Calculations on H1 Li1 N1 Na1 [Pnma] with DFT-r2SCAN yield an E_form of -0.41 eV atom⁻¹.
With DFT-r2SCAN, we obtain for YRuBN [P4/nmm] an E_form of -1.11 eV atom⁻¹.
With r2SCAN+U, we obtain for Cu2 O19 Rb2 Si8 [P21/m] an E_form of -2.75 eV atom⁻¹.
Calculations on Ce3 N8 Pm4 Sm1 [R-3m] with DFT-r2SCAN yield an E_form of -1.71 eV atom⁻¹.